Calculated properties

crystal; symmetry; functional; net magnetization [Bohr magnetons per atom]
Co₂PtIr₂Al₃; Pmm2, no. 25; MS-PBEl; 0.19